Calculated properties

Q: What does PBEsol (partly with r2SCAN force constants) + T-matrix and Boltzmann transport give for Pd on Si's site in 3C-SiC (space group F-43m) (charge +2, no free-carrier scattering, 1e20 defects/cm³) (remark: the same calculation in r2SCAN missed its lab check on dopants that give free carriers; the defect's scattering is probably a little low; may not be converged in the phonon mesh; from a small supercell, whose images affect the defect strongly)?
A: The κ_ph at 300 K for a 20 nm phonon-boundary scattering length is 29.1 W m-1 K-1, the κ_ph at 300 K for a 100 nm phonon-boundary scattering length is 62.3 W m-1 K-1 and the κ_ph at 300 K for a 1000 nm phonon-boundary scattering length is 98.5 W m-1 K-1.